With PBEsol+DMFT, we obtain for ilmenite NiTiO$_{3}$ (remark: not the ground state) a largest paramagnetic-state d-shell local moment at long times of 1.837 μB and a largest instantaneous d-shell magnetic moment of 1.883 μB.

Calculations on Mn$_{8}$Co intermetallic (space group I4/mmm) with PBEsol+DMFT (remark: not the ground state) yield a largest paramagnetic-state d-shell local moment at long times of 0.660 μB, a largest instantaneous d-shell magnetic moment of 2.120 μB and an effective mass enhancement of 1.763.

Calculations on a neutral Mn monovacancy (V$_\text{Mn}$) in ZrMnPt$_{2}$ intermetallic (space group I4/mmm) (32-atom simulation cell) with PBEsol+DMFT yield a largest paramagnetic-state d-shell local moment at long times of 3.834 μB and a largest instantaneous d-shell magnetic moment of 3.935 μB.

Calculations on WFe$_{2}$Al intermetallic (space group P4/mmm) with PBEsol+DMFT yield a largest paramagnetic-state d-shell local moment at long times of 0.358 μB and a largest instantaneous d-shell magnetic moment of 1.718 μB.

Calculations on inverse Heusler Fe$_{2}$CoSi with PBEsol+DMFT yield a largest paramagnetic-state d-shell local moment at long times of 2.408 μB and a largest instantaneous d-shell magnetic moment of 2.653 μB.

With PBEsol+DMFT, we obtain for Cd replacing Ru (Cd$_\text{Ru}$) in rutile RuO$_{2}$ (Cd doping level: 25%) a largest paramagnetic-state d-shell local moment at long times of 1.208 μB and a largest instantaneous d-shell magnetic moment of 1.999 μB.

With PBEsol+DMFT, we obtain for NiCuIn$_{3}$ intermetallic (space group P3m1) a largest paramagnetic-state d-shell local moment at long times of 0.030 μB and a largest instantaneous d-shell magnetic moment of 0.933 μB.

Calculations on the (100) surface of Co3Si (space group Pmmn) (5.9 Å film) with PBEsol+DMFT yield a largest paramagnetic-state d-shell local moment at long times of 0.669 μB, a largest instantaneous d-shell magnetic moment of 1.552 μB and an effective mass enhancement of 2.028.

With PBEsol+DMFT, we obtain for a neutral Ti vacancy in Ti2Cr2GaS8 (space group Imm2) (26-atom cell) a largest paramagnetic-state d-shell local moment at long times of 3.020 μB and a largest instantaneous d-shell magnetic moment of 3.264 μB.

Calculations on Pt2Ni3 (space group I4/mmm) with PBEsol+DMFT yield a largest paramagnetic-state d-shell local moment at long times of 0.453 μB, a largest instantaneous d-shell magnetic moment of 1.060 μB and an effective mass enhancement of 1.992.

With PBEsol+DMFT, we obtain for CrWN$_{2}$ (chromium tungsten nitride) (space group Cm) a largest paramagnetic-state d-shell local moment at long times of 2.372 μB and a largest instantaneous d-shell magnetic moment of 2.804 μB.

Calculations on Cu2NiSiO5 (space group C2/m) with PBEsol+DMFT yield a largest paramagnetic-state d-shell local moment at long times of 1.889 μB and a largest instantaneous d-shell magnetic moment of 1.918 μB.

With PBEsol+DMFT, we obtain for Co replacing Ni (Co$_\text{Ni}$) (next to 4 Fe, 4 Ni and 4 Pt) in Fe$_{3}$Pt$_{2}$Pd$_{2}$Ni$_{3}$ intermetallic (space group P4mm) (Co doping level: 16.7%) a largest paramagnetic-state d-shell local moment at long times of 2.726 μB and a largest instantaneous d-shell magnetic moment of 2.889 μB.

Calculations on Li substituting for Ga in FeCo5Ga2 (space group I4/mmm) (1 in 8) with PBEsol+DMFT yield a largest paramagnetic-state d-shell local moment at long times of 2.504 μB and a largest instantaneous d-shell magnetic moment of 2.741 μB.

Calculations on the (100) surface of CaNiAsN (space group P4/nmm) (3.7 Å film) with PBEsol+DMFT yield a largest paramagnetic-state d-shell local moment at long times of 0.011 μB and a largest instantaneous d-shell magnetic moment of 0.676 μB.

With PBEsol+DMFT, we obtain for the (100) surface plane of RuIr$_{2}$Co intermetallic (space group I4/mmm) (7.5 Å thick layer) a largest paramagnetic-state d-shell local moment at long times of 0.881 μB, a largest instantaneous d-shell magnetic moment of 1.687 μB and an effective mass enhancement of 1.472.

With PBEsol+DMFT, we obtain for Bi replacing Pt (Bi$_\text{Pt}$) (site 1 of 2) in VPt$_{3}$S$_{8}$ (vanadium platinum sulfide) (space group P-3m1) (1 of 9 replaced) a largest paramagnetic-state d-shell local moment at long times of 1.239 μB and a largest instantaneous d-shell magnetic moment of 2.056 μB.

With PBEsol+DMFT, we obtain for Zr$_{3}$Ru$_{2}$Sn$_{3}$ intermetallic (space group P-62m) a largest paramagnetic-state d-shell local moment at long times of 0.068 μB, a largest instantaneous d-shell magnetic moment of 1.482 μB and an effective mass enhancement of 1.055.

Calculations on Cs$_{2}$InCrBr$_{6}$ (cesium indium chromium bromide) (space group Fm-3m) with PBEsol+DMFT (remark: not the ground state) yield a largest paramagnetic-state d-shell local moment at long times of 3.314 μB and a largest instantaneous d-shell magnetic moment of 3.483 μB.

Calculations on the (100) surface plane of MnAu$_{3}$ intermetallic (space group I4/mmm) (8.0 Å thick layer) with PBEsol+DMFT yield a largest paramagnetic-state d-shell local moment at long times of 4.066 μB and a largest instantaneous d-shell magnetic moment of 4.125 μB.

Calculations on the (110) surface of Mn2RuSn (space group F-43m) (6.4 Å film) with PBEsol+DMFT yield a largest paramagnetic-state d-shell local moment at long times of 3.686 μB and a largest instantaneous d-shell magnetic moment of 3.817 μB.

Calculations on Sr$_{2}$LaCoMnO$_{7}$ (space group I4mm) with PBEsol+DMFT yield a largest paramagnetic-state d-shell local moment at long times of 2.932 μB and a largest instantaneous d-shell magnetic moment of 3.128 μB.

Calculations on Nb substituting for W in Ca2MnWO6 (space group P21/c) (1 in 4) with PBEsol+DMFT (remark: not the ground state) yield a largest paramagnetic-state d-shell local moment at long times of 4.761 μB and a largest instantaneous d-shell magnetic moment of 4.785 μB.

Calculations on the (110) surface of MnCo3B2 (space group Fmm2) (3.6 Å film) with PBEsol+DMFT yield a largest paramagnetic-state d-shell local moment at long times of 3.652 μB and a largest instantaneous d-shell magnetic moment of 3.791 μB.